Calculated properties

LaAg5In2 (C2/m) / DFT (r2SCAN) / enthalpy of formation: -0.2 eV per atom
HfMoMn<sub>4</sub>Al<sub>2</sub> (#123) / DFT (r2SCAN) / enthalpy of formation: -0.2 eV per atom